Calculated properties

| formula | symmetry | theory | theoretical density [g/cm3] | mean NN distance [Å] | unit cell dimension a [Å] | unit-cell parameter b [Å] | c [Å] | average distance from Co to its 13 nearest neighbors [Å] |
|---|---|---|---|---|---|---|---|---|
| TiNb5Co3Ni3 | Imm2 | r²SCAN | 8.634 | 2.508 | 4.212 | 12.03 | 6.570 | 2.743 |